DFT results

Task: estimate the harmonic transition-state theory on rev-vdW-DF2 result for the reaction Ni(iPr-dad)2* → Ni(CH3CH(CH3)NCHCHNC(CH3)CH3)(iPr-dad)* + H* on Al/Ni-terminated NiAl(110) precovered with 8.5 H per nm² (1.64 nm² cell, iPr-dad: 1,4-diisopropyl-1,4-diazabutadiene) (remark: this method missed its lab check on clean surfaces' barriers; any barrier to entering the layer is left out; may be too fast, as any rise to the separated fragments isn't counted).
Answer: log₁₀ of the reaction probability per gas-surface collision at 300 °C, without blocking by the layer -4.4

Q: What does harmonic transition-state theory on optB88-vdW//rev-vdW-DF2 give for the reaction MoO2(acac)2* → MoO2(acac)* + acac* on Mo(321) precovered with 9.0 NH per nm² (1.67 nm² cell, acac: acetylacetonate) (remark: the same calculation in rev-vdW-DF2 missed its lab check on clean surfaces' barriers; the barrier may be far too high, as the path may not begin at the reactant's lowest pose; the surface itself rearranges; the layer rearranges into a higher form than its reference, and a lower one may exist; the search may have missed a lower arrangement of the layer; any barrier to entering the layer is left out; only an estimate, as no saddle converged; may be too fast, as any rise to the separated fragments isn't counted)?
A: The log₁₀ of the reaction probability per gas-surface collision at 300 °C, without blocking by the layer is 0.0.

Task: estimate the harmonic transition-state theory on RPBE//rev-vdW-DF2 result for the reaction Rh(acac)(cod)* → Rh(cyclo[CH2CH2CHCHCH2CHCHCH])(acac)* + H* on Rh(111) precovered with 23.5 B per nm² (1.57 nm² cell, acac: acetylacetonate, cod: 1,5-cyclooctadiene) (remark: the layer has a lower arrangement that the search missed; the surface itself rearranges; the search may have missed a lower arrangement of the layer; may be too fast, as any rise to the separated fragments isn't counted).
Answer: log10 of the reactive uptake coefficient per gas-surface collision at T = 300 °C -22.1

Task: estimate the harmonic transition-state theory on r2SCAN+rVV10//rev-vdW-DF2 result for the reaction Ru(hfac)2(CO)2* → Ru(hfac)(CO)2* + hfac* on Ru(0001) precovered with 5.0 H per nm² (1.59 nm² cell, hfac: hexafluoroacetylacetonate) (remark: the same calculation in rev-vdW-DF2 missed its lab check on clean surfaces' barriers; the search may have missed a lower arrangement of the layer; any barrier to entering the layer is left out; DFT didn't follow the whole path; may be too fast, as any rise to the separated fragments isn't counted).
Answer: log₁₀ of the reaction probability per gas-surface collision at 300 °C, without blocking by the layer 0.0

Task: estimate the harmonic transition-state theory on RPBE//rev-vdW-DF2 result for MoO2Cl2* → MoO2Cl* + Cl* on H-precovered, Si-terminated Mo3Si(110) (14.8 H/nm²) (1.35 nm² cell) (remark: the layer rearranges into a higher form than its reference, and a lower one may exist; may be too fast, as any rise to the separated fragments isn't counted).
Answer: log₁₀ of the reaction probability per gas-surface collision at 300 °C, without blocking by the layer -4.7

Q: What does harmonic transition-state theory on rev-vdW-DF2 give for the reaction SiHCl3* → SiHCl2* + Cl* on Ni/Si-terminated NiSi(111) precovered with 7.8 Ni per nm² (1.16 nm² cell) (remark: this method missed its lab check on clean surfaces' barriers; only an estimate, as no saddle converged)?
A: The log10 of the reactive uptake coefficient per gas-surface collision at T = 300 °C is 0.0.

Task: estimate the harmonic transition-state theory on RPBE//rev-vdW-DF2 result for the reaction Si2H6* → 2 SiH3* on Si-terminated C54-TiSi2(111) precovered with 3.9 (Cp) per nm² (1.82 nm² cell) (remark: the layer has a lower arrangement that the search missed).
Answer: log₁₀ of the reaction probability per gas-surface collision at 300 °C, without blocking by the layer -23.0

Task: estimate the harmonic transition-state theory on RPBE//rev-vdW-DF2 result for the reaction Al(N(CH3)2)3* → Al(N(CH3)2)2* + N(CH3)2* on Al/Sc-terminated Al3Sc(111) precovered with 2.0 Me-amd per nm² (2.03 nm² cell, Me-amd: N,N'-dimethylacetamidinate) (remark: may be too fast, as any rise to the separated fragments isn't counted).
Answer: log₁₀ of the reaction probability per gas-surface collision at 300 °C, without blocking by the layer -24.4

Q: What does harmonic transition-state theory on RPBE//rev-vdW-DF2 give for the reaction Ru(C6H6)(chd)* → Ru(cyclo[CCHCHCHCHCH])(chd)* + H* on Al/Ru-terminated RuAl(110) (chd: 1,3-cyclohexadiene)?
A: The log10 of the reactive uptake coefficient per gas-surface collision at T = 300 °C is -11.1.

Task: estimate the harmonic transition-state theory on optB88-vdW//rev-vdW-DF2 result for the reaction Ir(C2H4)2(Cp)* → Ir(C2H4)(Cp)* + C2H4* on Ir(111) precovered with 7.4 O per nm² (1.61 nm² cell) (remark: the same calculation in rev-vdW-DF2 missed its lab check on clean surfaces' barriers; the barrier may be far too high, as the path may not begin at the reactant's lowest pose; any barrier to entering the layer is left out; DFT didn't follow the whole path; may be too fast, as any rise to the separated fragments isn't counted).
Answer: log₁₀ of the reaction probability per gas-surface collision at 300 °C, without blocking by the layer -1.9

Task: estimate the harmonic transition-state theory on RPBE//rev-vdW-DF2 result for the elementary step SiH3N(CH3)2* → N(CH3)2* + SiH3* over the Si termination of CoSi2(111) covered by an additional 16.1 Si atoms per nm² (1.12 nm² cell) (remark: may be too fast, as any rise to the separated fragments isn't counted).
Answer: log10 of the reactive uptake coefficient per gas-surface collision at T = 300 °C -12.6

Task: estimate the harmonic transition-state theory on optB88-vdW//rev-vdW-DF2 result for the bond scission step RhCl3* → RhCl2* + Cl* on the Al/Rh-terminated (110) facet of RhAl at an initial coverage of 11.9 H* per nm² (1.01 nm² cell) (remark: the same calculation in rev-vdW-DF2 missed its lab check on clean surfaces' barriers; any barrier to entering the layer is left out; may be too fast, as any rise to the separated fragments isn't counted).
Answer: log₁₀ of the reaction probability per gas-surface collision at 300 °C, without blocking by the layer 0.0